compound	space group	system	functional	surface energy [J/m²]
Rh4Ir (10-11)	R-3m, rhombohedral	4.6 Å thin film	GGA-PBEsol	2.9